DFT results

Experiment gives ScP (Fm-3m) a band gap of 1.1 eV.
Q: What does HSE give for rock-salt ScP (Fm-3m)?
A: The calculated bandgap is 0.0 eV.

Task: estimate the r²SCAN result for AlFeZr4 (P4/mcc, no. 124).
Answer: electric field gradient (EFG) Vzz at zirconium nuclei 6.89 ×10²¹ V/m², asymmetry parameter η of the Zr EFG tensor 0.55, Zr quadrupolar coupling magnitude 29.3 MHz, highest nuclear quadrupole resonance frequency of zirconium 8.35 MHz, electric field gradient (EFG) Vzz at iron nuclei -3.86 ×10²¹ V/m² and asymmetry parameter η of the Fe EFG tensor 0.00

Task: estimate the r²SCAN result for F6K2LiRu (I4/mmm, no. 139).
Answer: formation energy -2.7 eV atom⁻¹

Task: estimate the r²SCAN result for AlIn2Pd4Y (R-3m, no. 166).
Answer: ⟨V_Bader⟩(Y) 14.5 Å^3, ⟨V_Bader⟩(Pd) 21.0 Å^3, ⟨V_Bader⟩(In) 17.8 Å^3 and ⟨V_Bader⟩(Al) 8.2 Å^3

Task: estimate the HSE result for Na3NiRh3S8 (R-3m, no. 166).
Answer: calculated bandgap 1.3 eV

Q: What does r²SCAN give for CW2 (Pnnm, no. 58)?
A: The interband ε2 averaged over 800–2500 nm is 42.

Q: What does r2SCAN shifted to the HSE06 gap + spin-orbit coupling give for BiCs3F6 (P21/c, no. 14)?
A: The static refractive index n(0) is 1.56, the electronic dielectric constant is 2.44, the n at 589 nm is 1.58, the optical anisotropy Δn in the long-wavelength limit is 0.004, the Δn at 589 nm is 0.004 and the νd is 41.

Q: What does r²SCAN give for F5SbSn (Cc, no. 9)?
A: The first-order pressure coefficient of the electronic gap is 165 meV/GPa, the calculated ∂Eg/∂(ln V) is -1.98 eV and the bulk modulus is 12.0 GPa.

Task: estimate the r2SCAN shifted to the HSE06 gap result for AgLiNa2Se2 (Ibam, no. 72).
Answer: refractive index na at 589 nm 2.58, index of refraction for b-polarized light (589 nm) 2.48 and refractive index nc at 589 nm 2.54

Q: What does r²SCAN give for ZrTi2Ni2Pd2As4 (Pm)?
A: The mean net atomic charge of Zr from Bader analysis is 1.70 e, the mean net atomic charge of Ti from Bader analysis is 1.45 e, the mean net atomic charge of Ni from Bader analysis is -0.19 e, the mean net atomic charge of Pd from Bader analysis is -0.48 e and the mean net atomic charge of As from Bader analysis is -0.82 e.

Q: What does r²SCAN give for Au5SnY6 (Cmmm, no. 65)?
A: The D(EF) is 0.55 per eV per atom.

Task: estimate the r²SCAN result for Au3Cu4Ge (P4/mmm, no. 123).
Answer: plasma energy 7.00 eV, rms band velocity at the Fermi level 9.71 ×10⁵ m/s, resistivity–mean free path product (ρλ) 10.2 ×10⁻¹⁶ Ω m², lowest free-carrier plasma energy 6.73 eV, maximum Drude plasma frequency 7.13 eV and resistivity × MFP along the best axis 9.69 ×10⁻¹⁶ Ω m²

Q: What does r²SCAN give for AgLaO2 (R-3m, no. 166)?
A: The occupation n_2p per O atom is 4.8 and the barycentre of the filled part of the O 2p band referenced to the valence band edge Ev is -1.81 eV.

Task: estimate the r²SCAN result for Ag2CSc2 (R-3m, no. 166) (remark: metallic, and in good metals electrons carry most of the heat).
Answer: bulk-to-shear modulus ratio 2.30, longitudinal sound velocity vL 4.88 km/s, shear sound velocity 2.56 km/s, average elastic wave velocity vm 2.86 km/s, characteristic Debye temperature Θ 329 K and minimal lattice thermal conductivity (k_min) 0.83 W/mK

Q: What does r²SCAN give for Ca5Ge2P (Pbam)?
A: The σ_abs/V for a small spherical nanoparticle in water at λ = 400–700 nm is 17 μm²/μm³ and the σ_abs/V for a small spherical nanoparticle in water at λ = 700–1350 nm is 7.5 μm²/μm³.

Q: What does r²SCAN give for B4CrMn2 (Immm, no. 71)?
A: The mass density is 6.01 g/cc.

Task: estimate the r²SCAN result for UPd2Sn (Pnma).
Answer: formation energy -0.5 eV atom⁻¹

Task: estimate the r2SCAN+rVV10 result for inverse perovskite InLa3O.
Answer: spectral position of the reflectivity minimum 530 nm and reflectance at the dip 54 %

Q: What does r2SCAN+rVV10 give for GaSbSr2Te5 (Cmc21, no. 36)?
A: The effective mass of electrons along the crystallographic a axis is 0.12 mₑ, the electron effective mass me* along the c direction is 0.23 mₑ and the electron m* (∥ b) is 0.42 mₑ.

Task: estimate the r2SCAN+rVV10 result for Sb3Sn4 (R-3m, no. 166).
Answer: absorptive part of the interband relative permittivity at 0.5 eV 42, absorptive part of the interband relative permittivity at 0.75 eV 88, absorptive part of the interband relative permittivity at 1 eV 154, absorptive part of the interband relative permittivity at 1.25 eV 92, absorptive part of the interband relative permittivity at 1.5 eV 55 and absorptive part of the interband relative permittivity at 2 eV 28

Task: estimate the r²SCAN result for BaBi4Cu3O12 (Im-3).
Answer: size of the spin moment per copper atom with spin-orbit interaction included 0.47 μ_B

Q: What does r2SCAN+U+rVV10 give for C4F6MoO4 (P-1, no. 2)?
A: The C45 is -0.1 GPa, the C46 is 0.5 GPa and the C56 is -3.3 GPa.

Q: What does r2SCAN+rVV10 give for TlPuBr5 (C2/c)?
A: The effective mass of electrons is 21.00 mₑ.

Q: What does r²SCAN give for FeO6PbPt (P-3, no. 147)?
A: The antiferromagnetic-to-paramagnetic transition temperature is 57 K, the mean-field transition temperature TMF is 75 K, the ΘCW is -75 K, the energy span of the magnon dispersion is 13 meV, the max. magnon speed is 8.8 km/s and the min. magnon speed is 4.9 km/s.

Task: estimate the r²SCAN result for BaBi(SeO3)2Cl (Cmc21).
Answer: occupation n_5p per Ba atom 6.0, barycentre of the filled part of the Ba 5p band referenced to the valence band edge Ev -10.38 eV, occupation n_6s per Bi atom 1.9, barycentre of the filled part of the Bi 6s band referenced to the valence band edge Ev -8.16 eV, occupation n_6p per Bi atom 1.3 and barycentre of the filled part of the Bi 6p band referenced to the valence band edge Ev -3.67 eV

Task: estimate the HSE result for Sr2ScIrO6 (C2/m).
Answer: highest Ir on-site moment magnitude within atom-centered spheres 0.92 μ_B and highest O on-site moment magnitude within atom-centered spheres 0.12 μ_B

Q: What does r²SCAN give for Al3Co2Rh (P4/mmm, no. 123)?
A: The modulus of rigidity (G) is 126 GPa, the Young's modulus is 311 GPa, the Poisson ratio is 0.23, the mass density is 6.95 g/cc, the bulk modulus is 193 GPa and the universal elastic anisotropy index is 0.14.

Task: estimate the r²SCAN result for CuO4RuZn (Imma, no. 74).
Answer: magnetic moment on the copper atom -0.57 μ_B and magnetic moment on the ruthenium atom 1.10 μ_B

Q: What does r²SCAN give for Gd2O14STe4 (P-1, no. 2)?
A: The formation energy relative to the convex hull is 0.0 meV/atom, the E_coh is 4.74 eV atom⁻¹, the mass density is 5.79 g/cc and the ΔEf with SOC is -1.882 eV atom⁻¹.

Task: estimate the r²SCAN result for YPd4Sn12 (Im-3).
Answer: minimum Pd–Sn interatomic distance 2.66 Å and minimum Y–Sn interatomic distance 3.56 Å

Task: estimate the r²SCAN result for Y3Ni2Zn (P4/mmm).
Answer: formation energy -0.3 eV atom⁻¹

Q: What does r²SCAN give for Y2FeAgC (P4/mmm)?
A: The largest local spin moment inside an integration sphere is 2.03 μ_B.